Computed values

Q: What does r2SCAN+rVV10 give for the reaction Si-C + NH3 → Si-NH2 + H-C of one molecule with one Si-C bond in hydrogenated amorphous silicon carbide (SiC:H) with 42% H (modelled as Si40C44H60) (at one 1.91 Å bond picked as typical, with the attacked Si bonded to 4 C, and the leaving C to 1 H and 3 Si at angles of 107°, 111° and 115° to the bond) (remark: not checked against measurements; the glass is a bond-switching model)?
A: The energy of the molecule beside the bond before it reacts (relative to the free gas and the empty glass) is 1.88 eV.

Q: What does r2SCAN give for an iron-on-aluminum substitution (FeAl) in GaAl7N8 [Cm] (ordered alloy, Wyckoff position 2a, coordinated by 4 N at an average distance of 1.90 Å)?
A: The distance from the Fe atom to its nearest neighbour, N (charge -1) is 2.03 Å and the displacement of the Fe atom from the lattice site (charge -1) is 0.02 Å.

Task: estimate the r2SCAN result for substitutional Sn on the Si site at the (4,2) single Shockley stacking fault on the (0001) plane in SiC [P63mc] (6H, Zhdanov sequence towards the Si face, q = 0) (remark: not checked against measurements).
Answer: segregation energy (on the site nearest the fault plane, negative if bound) 0.046 eV and segregation energy (on the lowest site near the fault, negative if bound) 0.000 eV

Task: estimate the r2SCAN result for an In atom (with a share of the trapped electrons; neighbours O at 2.07, 2.21, 2.31 and 2.37 Å; nearest metal In at 2.75 Å; 5.71 Å from the defect) at interstitial H (charge -1; as a hydroxyl; nearest metals In at 2.6 Å, In at 2.7 Å, In at 3.0 Å, Zn at 3.0 Å and In at 3.2 Å) in amorphous indium gallium zinc oxide with an atomic ratio of In:Ga:Zn = 4:2:3 (remark: a learned potential made the glass; metals trap two of the electrons, and in HSE06 such forms are almost never as stable as charge +1).
Answer: gain of s electrons in the atom's sphere (relative to the same atom without the defect) 0.18

Q: What does rev-vdW-DF2 give for an ordered monolayer of the amine C4H11N (R-NH2 → RNH2*, R = butyl) on bare Cu(100) (4.51 molecules per nm², 2 per cell) (remark: not checked against measurements)?
A: The work function of the uncoated surface is 4.81 eV.

Q: What does r2SCAN give for the phosphorus self-interstitial (P_i) in InP (charge -1, atom: In with 4 P at 2.46 to 2.59 Å, 2.5 Å from the defect)?
A: The Bader charge of In (ground state) is 0.78 e and the change in the Bader charge of In (from the perfect crystal) is -0.04 e.

Task: estimate the ωB97M-V//ωB97X-D3(BJ) result for the gas-phase dissociative electron attachment e⁻ + ZnMe(OPh) → ZnMe + OPh⁻ (remark: not checked against measurements).
Answer: thermochemical threshold energy at 0 K 0.97 eV

Q: What does scalar-relativistic PBE0 give for an isolated pair of neutral Ni and Tl atoms (lowest electronic state found, head-on collision, by centre-of-mass energy) (remark: not checked against measurements)?
A: The distance of closest approach (at 300 eV) is 0.896 Å, the distance of closest approach (at 1000 eV) is 0.664 Å and the distance of closest approach (at 3000 eV) is 0.4882 Å.

Q: What does harmonic transition-state theory on rev-vdW-DF2 give for OSiO* dissociation to SiO* + O* on Si-terminated IrSi(011) (cell axes ordered b < a < c) (remark: this method missed its lab check on barriers)?
A: The log10 of the forward rate constant in s⁻¹ (200 °C) is -0.2, the log10 of the forward rate constant in s⁻¹ (300 °C) is 2.2, the log10 of the forward rate constant in s⁻¹ (400 °C) is 3.9 and the log10 of the backward rate constant in s⁻¹ (300 °C, per site at unit coverages) is 12.2.

Task: estimate the ωB97M-V//ωB97X-D3(BJ) result for the gas-phase dissociative electron attachment e⁻ + Se(OH)(OiPr) → Se(OH)⁻ + OiPr (remark: not checked against measurements).
Answer: thermochemical threshold energy at 0 K 0.75 eV

Q: What does HISS give for Re on Hf's site in monoclinic HfO2 [P21/c] (net spin 1 μB at charge +2 and 2 μB at charge +1) (remark: the host also self-traps holes; such barriers missed their lab check, and real ones can be far lower)?
A: The Marcus capture barrier (hole capture at charge +1) is 0.25 eV.

Task: estimate the PBEsol ΔSCF on r2SCAN+rVV10 geometries result for a surface Si atom (bonded to H, Si and 4 Ti; level with the adsorbate-free surface's top heavy atom) beside reacted H2S (split into SH (on Si and Ti) and H (on Si and Ti)) on TiSi2(001) (Strukturbericht C54, clean surface) (surface coverage 0.64 nm⁻²) (remark: its lab check passed, but had no case like this; the thin slab distorts; the surface is metastable, as it has a lower form; other products may be lower).
Answer: core-level Si 2p3/2 binding energy (from the Fermi level, calibrated to one measured line) 99.65 eV and core-level Si 2p3/2 binding-energy shift (relative to the substrate's own line) 0.50 eV

Q: What does harmonic transition-state theory on optB88-vdW//rev-vdW-DF2 give for SiI* → I* + Si* on the Si-terminated (10-12) surface of TaSi2 (remark: the same calculation in rev-vdW-DF2 missed its lab check on barriers; the saddle is mainly another motion than the bond's breaking)?
A: The log10 of the forward rate constant in s⁻¹ (200 °C) is 7.4, the log10 of the forward rate constant in s⁻¹ (300 °C) is 8.2 and the log10 of the forward rate constant in s⁻¹ (400 °C) is 8.8.

Q: What does optB88-vdW//rev-vdW-DF2 give for the elementary step *MoOF4 + *BH2 → *MoOF3 + *BH2F on the Mo(110) surface (remark: this method puts whole depositions too far uphill)?
A: The reaction energy (each species adsorbed separately) is -0.31 eV.

Task: estimate the rev-vdW-DF2 result for an extra Ti atom on the surface of free-standing puckered monolayer SnS (remark: the same atoms are lower as another defect; depends on the cell's size; not checked against measurements).
Answer: formation energy when neutral (from hcp Ti) 2.26 eV

Q: What does r2SCAN+rVV10 give for the antipolar o-phase of ZrO2 with space group P 2_1/b 2_1/c 2_1/a (Pbca) (in-plane cell vectors of the polar phase's (001) plane scaled by 0% biaxial strain, own orientation of lowest energy)?
A: The volume per cation site is 33.58 Å³ and the mean in-plane stress (positive if tensile) is -0.5 GPa.

Task: estimate the r2SCAN+rVV10 result for an N atom (in C10H31N5Ta; bonded to 2 C and Ta, and to Ga of the surface) of reacted Ta(NMe2)5 (turned into C10H31N5Ta (with H from the slab, on Ga and O)) on OH-terminated amorphous InGaZnO4 (6.9 OH nm⁻²) (surface coverage 0.86 nm⁻²) (remark: one small patch, and a learned potential made the glass; the surface is metastable, as it has a lower form; other products may be lower).
Answer: shortest bond length N-C 1.48 Å, longest bond length N-C 1.49 Å, bond length N-Ta 2.42 Å, bond length N-Ga (to the surface) 1.98 Å and height above the adsorbate-free surface's top heavy atom 1.0 Å

Task: estimate the r2SCAN+rVV10 result for one Sb atom on free-standing monolayer h-BN with a 21.8° tilt boundary of pentagons and heptagons, with B-B bonds (where it lands from above, in a periodic sheet of 96 atoms) (remark: the cell has a second, opposite boundary).
Answer: highest filled level relative to the vacuum (on the atom's side) -5.04 eV and lowest empty level relative to the vacuum (on the atom's side) -3.26 eV

Task: estimate the r2SCAN-D4//ωB97X-D3(BJ) result for the homogeneous gas-phase silylation step Ta(CH3)3Cl2 + SiH4 → Ta(SiH3)(CH3)3Cl + HCl (remark: not checked against measurements; the saddle lies below the separated products).
Answer: activation enthalpy at 298 K (from separated reactants, singlet path) 182.2 kJ/mol

Task: estimate the RPBE//rev-vdW-DF2 result for the reaction MoO(OH)Cl2* + H* → MoOCl2* + H2O* on Mo/N-terminated β-Mo2N(001) (remark: this method puts whole depositions too far uphill).
Answer: reaction energy (each species adsorbed separately) 1.31 eV

Task: estimate the detailed balance with unit sticking on optB88-vdW//rev-vdW-DF2 result for Ni(iPr-dad)2 adsorbed on Ni-terminated δ-Ni2Si(100) (axes b < a < c) (iPr-dad: 1,4-diisopropyl-1,4-diazabutadiene) (remark: the same calculation in rev-vdW-DF2 missed its lab check on binding energies).
Answer: log10 of the desorption rate constant in s⁻¹ (200 °C) -4.5, log10 of the desorption rate constant in s⁻¹ (300 °C) -0.2 and log10 of the desorption rate constant in s⁻¹ (400 °C) 2.8

Task: estimate the r2SCAN result for the recoil ejection of F from the surface of α-quartz SiO2(0001) with 9.7 F per nm² (kick along the outward normal to the F atom, which has 1 F-Si bond to the surface and is outermost, 1.44 nm² cell at 0 K).
Answer: length of its F-Si bond to the surface (before the kick) 1.57 Å, Bader charge of the kicked F (before the kick) -0.82 e and mean Bader charge of the Si bonded to it (before the kick) 3.26 e

Task: estimate the HSE06 result for an Al atom (bonded to 4 O at 1.77 to 1.89 Å; 3.1 Å into the amorphous Al2O3 from the interface at the Si face (0001) of 4H-SiC) in a stack of Al2O3-covered 4H-SiC(0001) (remark: one small model of the interface).
Answer: intrinsic-atomic-orbital (IAO) charge of Al (ground state) 1.32 e

Task: estimate the rev-vdW-DF2 result for H2* dissociation to 2 H* on Ir(111) pre-covered with 7.8 F atoms/nm² (cell cross-section 1.03 nm^2) (remark: this method missed its lab check on clean surfaces' barriers; an adsorbed state may be short-lived).
Answer: activation barrier from the adsorbed reactant 0.06 eV

Q: What does ωB97M-V/C-PCM//B3LYP-D4 give for the aqueous cleavage of the Si-O bond of SiF2-O in the ring SiF2O(SiH2O)3 (a cluster model of SiO2) by F⁻ (3 added explicit waters, c(etchant) = 1 mol/L, associative path instead of the lowest path located) (remark: this method missed its lab check)?
A: The Gibbs energy barrier at 25 °C (largest rise from the reactants or any minimum reached first) is 54.2 kJ/mol.

Task: estimate the HSE06 result for interstitial O near the interface of amorphous HfO2 on amorphous In3GaZn2O8 (5.8 Å into the amorphous In3GaZn2O8 from interface 2, bonded to 1 O at charge +2, bonded to 1 Ga + 2 In + 1 Zn at charge -2) (remark: one site in one model; a metastable level; the glass itself may hold the carrier; the defect moves or rebonds away from this site; this method missed its lab check).
Answer: transition level above valence band of amorphous In3GaZn2O8 (0/-1) 1.86 eV, transition level below conduction band of amorphous In3GaZn2O8 (0/-1) 0.40 eV, transition level above valence band of amorphous HfO2 (0/-1) 2.05 eV and transition level below conduction band of amorphous HfO2 (0/-1) 3.50 eV

Task: estimate the LAK on r2SCAN geometries result for an O atom (neighbours Ga at 1.83 Å (which has 4 O), Ga at 1.84 Å (4 O), Ga at 1.89 Å (3 O); 2.89 Å from the defect) at an O vacancy (charge +1; the missing O was bonded to 3 Ga; nearest metals Ga at 1.8 Å, Ga at 1.8 Å, Ga at 2.8 Å, Ga at 3.1 Å and Ga at 3.6 Å) in amorphous Ga2O3 (remark: not checked against measurements; a learned potential made the glass; this form is never the stable one in HSE06).
Answer: isotropic ¹⁷O hyperfine coupling -84.0 MHz, principal ¹⁷O hyperfine value (smallest in size) -75.0 MHz, principal ¹⁷O hyperfine value (middle in size) -75.0 MHz and principal ¹⁷O hyperfine value (largest in size) -102 MHz

Q: What does RPBE ΔSCF on r2SCAN+rVV10 geometries give for a Hf atom (bonded to 4 Cl, and to 3 Co of the surface) of intact adsorbed HfCl4 on bare Co(0001) (coverage 1.19 per nm²) (remark: its lab check passed, but had no case like this; its calibration, in a metal, may not carry over; about the mean of a spin-split line; less sure for a transition metal in a compound)?
A: The core-level Hf 4f7/2 binding energy (from the Fermi level, calibrated to one measured line) is 15.49 eV.

Task: estimate the PBE0-D3(BJ) result for the gas-phase reaction VO(NH2)3 → VO(NH2)2 + NH2 (remark: not checked against measurements).
Answer: bond dissociation enthalpy at 298 K 291.9 kJ/mol and reaction entropy at 298 K and 1 bar 165 J/(mol K)

Q: What does PBEsol ΔSCF on r2SCAN+rVV10 geometries give for an N atom (in H3NSi3; bonded to 3 Si, and to Ru of the surface) of reacted trisilylamine (split into H6NSi3 (on Ru) and 3 × H (on Ru)) on adsorbate-free Ru(0001) (surface coverage 0.99 nm⁻²) (remark: not checked against measurements; other products may be lower)?
A: The core-level N 1s binding-energy shift (relative to N bonded to 3 Si in gaseous SiH3(NSi2H6), after adding the adsorbate-free surface's work function) is -1.38 eV.

Q: What does r2SCAN+rVV10 give for the P21/c monoclinic phase of Hf0.5Zr0.5O2 with Ba dopants at 9.38% of cation sites and charge-neutralizing O vacancies at 4.69% of sites (cell and ions relaxed to zero stress, single Zr15Hf14Ba3O61 SQS cell)?
A: The effective coordination number of O is 3.2 and the mean bond length of O is 2.129 Å.

Task: estimate the HSE06 result for the iron interstitial (Fe_i) in bixbyite In2O3 (q = +2, 4 unpaired spins) (remark: rough, as an atom is too loosely held to be harmonic; rough, as it relaxed to another structure than r2SCAN's; that move may be an artifact of one k-point).
Answer: on-site force constant of Fe (softest direction) 9.7 eV/Å², on-site force constant of Fe (intermediate direction) 9.7 eV/Å² and on-site force constant of Fe (stiffest direction) 10.0 eV/Å²